DFT results

Crystal, System, Functional, Remark, ¹⁷O quadrupole coupling C_Q (eQV_zz/h) [MHz], η (EFG)
amorphous In-Ga-Zn oxide (In:Ga:Zn = 4:2:3), "O atom (bonded to 2 In and 1 Zn at 1.91 to 2.06 Å), defect-free, quenched sample 3", DFT (r2SCAN), such values missed their lab check; a learned potential made the glass, 4.84, 0.56